{"formula": "cubic diamond (carbon)", "case": "Sn–vacancy pair, +1 charge state, S = 1/2, approximate C2h symmetry", "xc": "hybrid DFT (HSE06)", "total spin population on the C atoms [electrons]": 1.00, "total spin population on the Sn atoms [electrons]": 0.00}
{"formula": "m-zirconia", "case": "C-for-O substitution next to a Ge-for-Zr substitution, q = -1, S = 1/2, 4-fold coordinated O site with a mean Zr–O distance of 2.21 Å, approximate C1 symmetry", "xc": "DD-PBE0 on HSE06 geometries", "remark": "this charge is never the stable one", "total spin population on the C atoms [electrons]": 0.73, "total spin population on the Ge atoms [electrons]": 0.00, "total spin population on the O atoms [electrons]": 0.17, "total spin population on the Zr atoms [electrons]": 0.10}